Sc₄HfZr (C2/c); r2SCAN meta-GGA; magnetization M 0.3 Bohr magnetons per atom
KTlBeBr₄ (P2₁/m); r2SCAN+rVV10; electric field gradient (EFG) Vzz at beryllium nuclei 0.048 ×10²¹ V/m²; asymmetry parameter of the electric field gradient at Be 0.57; absolute value of the nuclear quadrupole coupling constant of beryllium 0.062 MHz; highest Be NQR frequency 0.032 MHz
RbMgPuSe₃ (Cmcm); r2SCAN+rVV10; dNN(Mg–Se) 2.53 Å; dNN(Pu–Se) 2.94 Å; dNN(Rb–Se) 3.47 Å
MgGaSn₂ (P4/mmm); r2SCAN meta-GGA; calculated band gap with SOC 0.00 eV
Rb₂MoBr₂F₄ (I4/mmm); r2SCAN+U+rVV10; formation enthalpy -2.5 eV atom⁻¹
HfCoRh₂ (P4/mmm); r2SCAN meta-GGA; Hf 5d contribution to N(EF) in states per eV per Hf atom 0.25; Co 3d contribution to N(EF) in states per eV per Co atom 0.58; Rh 4d contribution to N(EF) in states per eV per Rh atom 0.39
SrAg₃Au₈ (R3m); r2SCAN meta-GGA; absorption cross section per particle volume (C_abs/V) for a small sphere immersed in water, 400 to 700 nm 26 μm²/μm³; absorption cross section per particle volume (C_abs/V) for a small sphere immersed in water, 700 to 1350 nm 4.1 μm²/μm³
Sr₂Hf₇O₁₆ (R3̄); r2SCAN meta-GGA; electron effective mass in the ab plane 2.2 m0; c-axis electron effective mass 9.2 m0